First-principles data

1. tetragonal Hf3Ge2 (No. 127), (100) face, t_film = 7.1 Å: PBEsol E_vac − EF 3.94 eV
2. orthorhombic CoB (No. 62), (100) face, t_film = 5.1 Å: PBEsol E_vac − EF 4.43 eV
3. rhombohedral PdCoOSe (No. 160), (11-20) face, t_film = 9.5 Å: LDA E_vac − EF 5.25 eV
4. rhombohedral AuAg3 (No. 166), (11-20) face, t_film = 8.8 Å: PBE E_vac − EF 4.38 eV